Calculated properties

(101) rutile germanium dioxide surface (P4₂/mnm, No. 136), 4.8 Å film by r2SCAN => E_vac − E_CBM 4.54 eV
(0001) lithium bismuthide surface (P6₃/mmc, No. 194), 8.5 Å film by SCAN => E_vac − E_CBM 1.94 eV